At the HSEsol level, a Sn dopant on a Bi site (Sn_Bi) in a sheet of BiSbTe3 (sublattice concentration 1/4) shows a calculated HOMO-LUMO gap of 0.000 eV.
According to HSEsol, an I dopant on a S site (I_S) (next to 1 Pt and 2 Zr) in a sheet of ZrPtS2Se2 (x_I = 12.5%) has a calculated HOMO-LUMO gap of 0.841 eV, a total spin moment per cell of 1 μB and a maximum local spin moment of 0.260 μB.
According to GFN1-xTB (tight binding), a neutral Si vacancy (next to 3 C) in SiC [Amm2] (under +3% of biaxial strain in the (001) plane (on the ordered crystal's own axes), 32-atom cell) has a calculated HOMO-LUMO gap of 0.073 eV.
According to HSE06, Sn3SiGe4 [#8] has a calculated HOMO-LUMO gap of 0.083 eV.